Calculated properties

At the r²SCAN level, STHs (O-O peroxide defect, q = +2) in a-In-Ga-O (In/Ga = 1/1) (Fermi level at the conduction band minimum, against the perfect film) (remark: a learned potential made the glass; not checked against measurements, and a related check on crystals missed) shows a standard deviation over sites at the top of the valence band of the formation energy (charge +2) of 0.52 eV.
According to ωB97M-V//ωB97X-D3(BJ), gaseous ReO2H (name: hydridodioxorhenium) (remark: the singlet is spin-contaminated, so the true gap may differ much; a ground state's spin is unsure) has an electronic energy of the singlet relative to the triplet of 0.12 eV.
According to PBE0-D3(BJ)/SMD//B3LYP-D4, the aqueous cleavage of the Si-N bond of Si(OH)3-NHBH2 (a cluster model of SiBN) by OH⁻ (3 further explicit waters, etchant at 1 mol/L, associative path) (remark: this method missed its lab check; the change with temperature is unreliable; ωB97M-V's Si-N barriers are far below those from measured etch rates) has a log10 of the Eyring rate per bond in s⁻¹ (80 °C, 1 mol/L of etchant) of 1.7.
At the optB88-vdW on rev-vdW-DF2 geometries level, an ordered monolayer of the alkene C10H20 (Si-H* + R-CH=CH2 → Si-CH2CH2R*, R = octyl) on Si(111), with one H on each top Si atom (remark: not checked against measurements; a small difference, which magnifies errors) shows a reaction energy per added molecule (on going from 3.13 to 3.91 per nm², negative if favourable) of -2.8 eV and a reaction energy per added molecule (on going from 3.91 to 5.21 per nm², negative if favourable) of 0.0 eV.
According to r2SCAN + a Boltzmann size-effect model, L12 TaIr3 (Pm-3m) ((111) top surface, current along [10-1], single crystal with fully diffuse surfaces) (remark: not checked against measurements; its bulk resistivity comes from a calculation that missed its lab check) has a square-wire resistivity at 295 K (5 nm wide) of 35.9 μΩ cm, a square-wire resistivity at 295 K (10 nm wide) of 22.0 μΩ cm and a square-wire resistivity at 295 K (20 nm wide) of 14.9 μΩ cm.
According to scalar-relativistic CCSD(T), an isolated He⁰–Cr⁰ atom pair (b = 0 trajectory on the lowest electronic state found, as a function of relative translational energy) (remark: not checked against measurements) has a distance of closest approach (at 1000 eV) of 0.2158 Å and a distance of closest approach (at 3000 eV) of 0.1133 Å.
According to r²SCAN, the N_O–N_O complex in InGaZnO4 (indium gallium zinc oxide) (P2/m) (Ga and Zn ordered in rows, charge -1, C1 symmetry, atom: the defect's N with the shorter distance to its nearest Ga, with 2 Ga and 2 Zn as neighbours) has an on-site force constant (stiffest axis, with all other atoms held) of 26.9 eV/Å², an on-site force constant (middle axis, with all other atoms held) of 21.5 eV/Å² and an on-site force constant (softest axis, with all other atoms held) of 11.3 eV/Å².
According to harmonic transition-state theory on r2SCAN+rVV10//rev-vdW-DF2, the reaction H2* → 2 H* on Ni/Si-terminated NiSi(111) precovered with 10.4 Si per nm² (1.16 nm² surface supercell) (remark: the same calculation in rev-vdW-DF2 missed its lab check on clean surfaces' barriers) has a log10 of the forward rate constant in s⁻¹ (200 °C) of 7.9, a log10 of the forward rate constant in s⁻¹ (300 °C) of 8.2, a log10 of the forward rate constant in s⁻¹ (400 °C) of 8.4, a log10 of the backward rate constant in s⁻¹ (300 °C, per site at unit coverages) of -3.3 and a log10 of the reaction probability per collision from the gas (300 °C) of -3.4.
According to PBEsol on HSE06 geometries, N on O's site next to interstitial F in monoclinic HfO2 (P21/c) (charge -1, spin 1/2, on the O site with 3 Hf at a mean 2.08 Å, about C1 symmetry, nucleus: Hf with 7 O at 2.04 to 2.25 Å, 4.37 Å from the atom with the most spin) (remark: this charge is never the stable one) has a net spin on the atom (in its Voronoi cell) of 0.005 electrons.
At the r2SCAN-D4//ωB97X-D3(BJ) level, the gas-phase dissociative electron attachment e⁻ + SiCpMe3 → SiCpMe2⁻ + CH3 (remark: not checked against measurements) shows a thermochemical threshold energy at 0 K of 2.47 eV.
According to harmonic transition-state theory on r2SCAN+rVV10//rev-vdW-DF2, the reaction CHCHCHCHCCHC* → CHCHCCHC* + C2H2* on Rh(111) (remark: the same calculation in rev-vdW-DF2 missed its lab check on barriers; the slab's lower magnetic state isn't used) has a log10 of the forward rate constant in s⁻¹ (200 °C) of 1.2, a log10 of the forward rate constant in s⁻¹ (300 °C) of 3.3, a log10 of the forward rate constant in s⁻¹ (400 °C) of 4.8 and a log10 of the backward rate constant in s⁻¹ (300 °C, per site at unit coverages) of 4.1.
According to PBEsol + harmonic transition-state theory on rescaled RPBE geometries and vibrations, B migration by the interstitial mechanism in Co (Fm-3m) (ferromagnetic) (remark: the same calculation in RPBE missed its lab check on diffusivities) has a log10 of the diffusivity in m²/s (100 °C) of -26.8, a log10 of the diffusivity in m²/s (400 °C) of -17.4, a log10 of the diffusivity in m²/s (800 °C) of -13.0, an activation energy of diffusion (Arrhenius slope at 400 °C) of 1.57 eV and a log10 of the diffusion prefactor D0 in m²/s (400 °C) of -5.7.
According to PBEsol ΔSCF on r2SCAN+rVV10 geometries, a C atom (in C4H10AlO; bonded to 3 H and C; one of 2 alike) of the adsorbed product of the step N-H* + AlMe2(OiPr) → N-AlMe(OiPr)* + CH4 on β-Si3N4(0001) with 6.0 NH2 and 6.0 NH per nm² (coverage 0.67 per nm²) (remark: not checked against measurements; the product may have lower forms) has a core-level C 1s binding-energy shift (relative to C bonded to 3 H and C in gaseous AlMe2(OiPr)) of -1.62 eV.
According to r²SCAN, As_i in w-InN has a Bader charge of the As atom (defect charge +3) of 1.20 e.
At the LDA level, w-GaN:Sc with Sc at 8.33% of cation sites ((0001) epitaxial film, +2% biaxial strain, alloy modeled by one Ga44Sc4N48 SQS) (remark: the same calculation in r2SCAN+rVV10 missed its lab check) shows an optical permittivity perpendicular to c of 5.95 and an optical permittivity along c of 6.02.
According to HSE06 on r2SCAN geometries, an O atom (bonded to 3 In and 1 Zn at 2.09 to 2.29 Å) in amorphous In-Ga-Zn-O (In:Ga:Zn = 3:1:2) (quenched structure 7, no defects) (remark: such values missed their lab check; a learned potential made the glass; the sign means little, as η is near 1) has a quadrupole coupling C_Q of ¹⁷O of -2.36 MHz.
At the r2SCAN ΔSCF on r2SCAN+rVV10 geometries level, a C atom (bonded to 3 H and C; one of 3 alike) of gaseous tert-butylamine (tBuNH2) (free gas-phase molecule) shows a core-level C 1s binding energy (from the vacuum level, calibrated to one measured line) of 290.33 eV, a core-level C 1s binding-energy shift (relative to C bonded to 4 H in gaseous CH4) of -0.51 eV, an initial-state part of the C 1s shift (relative to C bonded to 4 H in gaseous CH4) of 0.13 eV and a final-state (screening) part of the C 1s shift (relative to C bonded to 4 H in gaseous CH4) of -0.64 eV.
According to rev-vdW-DF2//r2SCAN+rVV10, the reaction O-H* + Ru(chd)(CO)3 → O-Ru(CO)3(chd·H)* (Ru(chd)(CO)3 = tricarbonyl(1,3-cyclohexadiene)ruthenium) at a full inhibitor layer of acetic acid (bound by AcOH + OH* → C2H3O2* + H2O; 3.4 per nm²) on amorphous SiO2 with 4.1 OH/nm² (1.45 nm² surface unit cell) (remark: not checked against measurements; one patch of a glass that a learned potential made; the slab has a lower form) has a transition-state energy (relative to the separated reactants) of 2.52 eV, an activation barrier (from the adsorbed state) of 3.15 eV, a shift of the transition-state energy by the inhibitor (inhibited less uninhibited surface, each at its best site) of 2.56 eV and a reaction energy (from the separated reactants to the adsorbed products) of 1.44 eV.
At the scalar-relativistic r2SCAN level, an isolated Na⁰–Zn⁰ atom pair (putative electronic ground state) shows an energy of the next electron configuration found above the lowest (0.15 Å apart) of 0.80 eV, an energy of the next electron configuration found above the lowest (0.5 Å apart) of 0.49 eV, an energy of the next electron configuration found above the lowest (0.7 Å apart) of 0.65 eV, an energy of the next electron configuration found above the lowest (0.8 Å apart) of 0.31 eV, an energy of the next electron configuration found above the lowest (0.9 Å apart) of 0.69 eV and an energy of the next electron configuration found above the lowest (1 Å apart) of 0.50 eV.
According to HSE06 on r2SCAN geometries, As_P at the In core of the 90° Shockley partial dislocation in InP (indium phosphide) (F-43m) (Burgers vector 1/6⟨112⟩, line along ⟨110⟩, glide plane (111), core structure: glide set, with the double-period reconstruction, one defect per 16.7 Å of line) (remark: the same calculation in r2SCAN missed its lab check in Si) has a binding energy to the dislocation (positive if they attract, charge 0) of 0.18 eV.
At the LDA level, polar orthorhombic (Pca21) HfO2 with Gd on 12.5% of the cation sites and Nb on 12.5% of the cation sites (stress-free, one quasi-random Hf24Gd4Nb4O64 cell, single domain, axis 1 the long one and 3 along the polarization as counted from fluorite) (remark: not checked against measurements) shows an elastic constant C44 of 87 GPa, an elastic constant C55 of 90 GPa and an elastic constant C66 of 131 GPa.
According to HSE06 on r2SCAN+rVV10 geometries, Zn-Hf co-doped h-BN-like GaN (16.7% Zn, 16.7% Hf of cation sites), constrained to be planar (fully relaxed Ga32Zn8Hf8N48 supercell, one special quasi-random structure) (remark: not checked against measurements) has a highest filled level relative to the wurtzite phase's (aligned at the anions) of 0.33 eV and a lowest empty level relative to the wurtzite phase's (aligned at the anions) of 0.04 eV.
At the rev-vdW-DF2 level, AlH3(ads) on Ni(111) (remark: this method missed its lab check) shows an adsorption energy (negative if bound) of -2.49 eV and a formation energy (against Al(s) and H2(g)) of -1.11 eV.
At the r2SCAN+rVV10 level, the reaction Si-O + H2O → Si-OH + H-O of one molecule with one Si-O bond in borophosphosilicate glass (Si28B6P4O75, B:P:Si = 3:2:14) (reactant geometry with the molecule by one typical bond, r(Si–O) = 1.61 Å, θ(Si–O–Si) = 144°, CN(attacked Si) = 4 O, CN(leaving O) = 2 Si) (remark: the glass is a bond-switching model; other bonds change too) shows a distance from the attacked Si to the leaving O of 1.61 Å, a distance from the attacked Si to the molecule's O of 4.73 Å, a distance from the molecule's O to the transferred H of 0.99 Å and a distance from the leaving O to the transferred H of 5.02 Å.